Simulation summary

When Ta2NbV3 (No. 166) is calculated with DFT (PBEsol), the calculated VBM–CBM gap is 0.00 eV.

We ran HSE06 hybrid DFT on VTl2F4 (No. 139) ((001) in-plane biaxial strain of +1.6%) and found that its average volume per atom is 18.0 Å³/atom.

We ran DFT (PBEsol) on TiPdTe4 (No. 164) (remark: doubtful: the average over energy may be far from the value at the Fermi level itself, and can even change the other way) and found that its electronic DOS in a window of about ±0.2 eV centered on the Fermi energy is 0.549 states/eV per atom.

We ran r2SCAN-L on Mg2Cu3S4Te (No. 160) (uniaxially strained by -1.5% along [0001]) and found that its electronic DOS in a window of about ±0.2 eV centered on the Fermi energy is 0.707 states/eV per atom.